[DFT (r2SCAN)] MgSiTeO6 [P-31c], at T = 600 K: median group velocity of heat-carrying phonons along the direction of lowest thermal conductivity = 2.4 km/s, median lifetime of the phonons responsible for heat conduction along the hardest heat-flow direction = 7.1 ps
[r2SCAN+rVV10] In2VTe4 [P-3m1], at T = 600 K: median group velocity of heat-carrying phonons along the direction of lowest thermal conductivity = 0.72 km/s, median lifetime of the phonons responsible for heat conduction along the hardest heat-flow direction = 39 ps
[DFT (r2SCAN)] Sr2MnS3 [Pnma], at 300 K: median group velocity of heat-carrying phonons along the direction of lowest thermal conductivity = 2.0 km/s, median lifetime of the phonons responsible for heat conduction along the hardest heat-flow direction = 11 ps
[DFT (r2SCAN)] MgAs2O4 [P4_2/mbc], at T = 600 K: median group velocity of heat-carrying phonons along the direction of lowest thermal conductivity = 2.1 km/s, median lifetime of the phonons responsible for heat conduction along the hardest heat-flow direction = 5.5 ps
[r2SCAN+rVV10] MnGe2Se4 [R-3m], at T = 300 K: median group velocity of heat-carrying phonons along the direction of lowest thermal conductivity = 1.3 km/s, median lifetime of the phonons responsible for heat conduction along the hardest heat-flow direction = 30 ps
[r2SCAN+rVV10] Ga2AlAsTe3 [Cm], at T = 600 K: median group velocity of heat-carrying phonons along the direction of lowest thermal conductivity = 1.1 km/s, median lifetime of the phonons responsible for heat conduction along the hardest heat-flow direction = 15 ps
[r2SCAN+rVV10] MoSeS [P-3m1], at 300 K: median phonon group velocity (heat-carrying modes, κ_max direction) = 2.8 km/s, median phonon lifetime (heat-carrying modes, κ_max direction) = 33 ps
[DFT (r2SCAN)] Sm4N2S3 [C2/m], at 300 K: median group velocity of heat-carrying phonons along the direction of lowest thermal conductivity = 1.6 km/s, median lifetime of the phonons responsible for heat conduction along the hardest heat-flow direction = 23 ps
[r2SCAN+rVV10] ZrSe3 [P21/m], at 600 K: median phonon group velocity (heat-carrying modes, κ_max direction) = 2.0 km/s, median phonon lifetime (heat-carrying modes, κ_max direction) = 6.1 ps
[r2SCAN+rVV10] RhBr3 [C2/m], at T = 300 K: median group velocity of heat-carrying phonons along the direction of lowest thermal conductivity = 1.1 km/s, median lifetime of the phonons responsible for heat conduction along the hardest heat-flow direction = 37 ps
[DFT (r2SCAN)] ZnAs [P-1], at T = 300 K: median phonon group velocity (heat-carrying modes, κ_max direction) = 1.8 km/s, median phonon lifetime (heat-carrying modes, κ_max direction) = 11 ps
[DFT (r2SCAN)] AgWSbO6 [P-31c], at T = 600 K: median group velocity of heat-carrying phonons along the direction of lowest thermal conductivity = 1.1 km/s, median lifetime of the phonons responsible for heat conduction along the hardest heat-flow direction = 2.4 ps
[r2SCAN+rVV10] TeO3 [C2/m], at T = 300 K: median phonon group velocity (heat-carrying modes, κ_max direction) = 3.7 km/s, median phonon lifetime (heat-carrying modes, κ_max direction) = 34 ps
[DFT (r2SCAN)] MnCr2Se3S [Cm], at 600 K: median phonon group velocity (heat-carrying modes, κ_max direction) = 1.8 km/s, median phonon lifetime (heat-carrying modes, κ_max direction) = 3.6 ps
[DFT (r2SCAN)] InGaS2 [I4/mcm], at T = 300 K: median group velocity of heat-carrying phonons along the direction of lowest thermal conductivity = 1.5 km/s, median lifetime of the phonons responsible for heat conduction along the hardest heat-flow direction = 9.9 ps
[r2SCAN+rVV10] SrAl2Te4 [P4/nbm], at 300 K: median phonon group velocity (heat-carrying modes, κ_max direction) = 1.5 km/s, median phonon lifetime (heat-carrying modes, κ_max direction) = 12 ps
[DFT (r2SCAN)] Mg2Pd3O8 [C2/m], at T = 600 K: median phonon group velocity (heat-carrying modes, κ_max direction) = 3.1 km/s, median phonon lifetime (heat-carrying modes, κ_max direction) = 11 ps
[DFT (r2SCAN)] LaMg2ZnP3 [P63/mmc], at 600 K: median group velocity of heat-carrying phonons along the direction of lowest thermal conductivity = 2.5 km/s, median lifetime of the phonons responsible for heat conduction along the hardest heat-flow direction = 37 ps
[DFT (r2SCAN)] EuHBr [P4/nmm], at T = 300 K: median group velocity of heat-carrying phonons along the direction of lowest thermal conductivity = 0.90 km/s, median lifetime of the phonons responsible for heat conduction along the hardest heat-flow direction = 7.5 ps
[DFT (r2SCAN)] Er(SeO3)Cl [Pnma], at T = 600 K: median group velocity of heat-carrying phonons along the direction of lowest thermal conductivity = 1.5 km/s, median lifetime of the phonons responsible for heat conduction along the hardest heat-flow direction = 3.5 ps
[r2SCAN+rVV10] HfSe3 [P21/m], at 600 K: median group velocity of heat-carrying phonons along the direction of lowest thermal conductivity = 1.3 km/s, median lifetime of the phonons responsible for heat conduction along the hardest heat-flow direction = 31 ps
[DFT (r2SCAN)] La3ScS6 [Pnnm], at 600 K: median group velocity of heat-carrying phonons along the direction of lowest thermal conductivity = 1.8 km/s, median lifetime of the phonons responsible for heat conduction along the hardest heat-flow direction = 5.9 ps
[DFT (r2SCAN)] Dy3BeCrS7 [P63], at 300 K: median group velocity of heat-carrying phonons along the direction of lowest thermal conductivity = 1.7 km/s, median lifetime of the phonons responsible for heat conduction along the hardest heat-flow direction = 15 ps
[r2SCAN+rVV10] Sr2CuO2Br2 [I4/mmm], at T = 600 K: median group velocity of heat-carrying phonons along the direction of lowest thermal conductivity = 0.99 km/s, median lifetime of the phonons responsible for heat conduction along the hardest heat-flow direction = 3.2 ps
[r2SCAN+U] AgCoRhF6 [P312], at T = 300 K: median group velocity of heat-carrying phonons along the direction of lowest thermal conductivity = 1.2 km/s, median lifetime of the phonons responsible for heat conduction along the hardest heat-flow direction = 5.0 ps
[r2SCAN+rVV10] WMoTe3Se [P3m1], at T = 600 K: median group velocity of heat-carrying phonons along the direction of lowest thermal conductivity = 1.3 km/s, median lifetime of the phonons responsible for heat conduction along the hardest heat-flow direction = 63 ps
[r2SCAN+rVV10] 1T-SnSeS, at T = 300 K: median group velocity of heat-carrying phonons along the direction of lowest thermal conductivity = 1.3 km/s, median lifetime of the phonons responsible for heat conduction along the hardest heat-flow direction = 90 ps
[r2SCAN+rVV10] NbS3-HP [P21/m], at 300 K: median group velocity of heat-carrying phonons along the direction of lowest thermal conductivity = 1.7 km/s, median lifetime of the phonons responsible for heat conduction along the hardest heat-flow direction = 54 ps
[DFT (r2SCAN)] ZnTeO4 [C2/c], at T = 300 K: median group velocity of heat-carrying phonons along the direction of lowest thermal conductivity = 1.9 km/s, median lifetime of the phonons responsible for heat conduction along the hardest heat-flow direction = 11 ps
[r2SCAN+rVV10] GeSeS [Pmm2], at T = 300 K: median phonon group velocity (heat-carrying modes, κ_max direction) = 3.8 km/s, median phonon lifetime (heat-carrying modes, κ_max direction) = 11 ps
[DFT (r2SCAN)] AgSnTeO6 [C2/c], at T = 300 K: median phonon group velocity (heat-carrying modes, κ_max direction) = 2.1 km/s, median phonon lifetime (heat-carrying modes, κ_max direction) = 14 ps
[r2SCAN+U] CaFeO2Cl [C2/m], at T = 300 K: median phonon group velocity (heat-carrying modes, κ_max direction) = 2.3 km/s, median phonon lifetime (heat-carrying modes, κ_max direction) = 5.1 ps